DFT results

HSE06-D3(BJ)//r²SCAN+rVV10 predicts that hexanethiol adsorbed on methylated amorphous SiO2 (a model of SiOCH), with 2.8 Si-CH3 and 1.4 OH per nm² (1.45 nm² cell) (remark: not checked against measurements; one patch of a glass that a learned potential made; the slab may have a lower form) has a molecular adsorption energy (negative if bound) of -0.99 eV.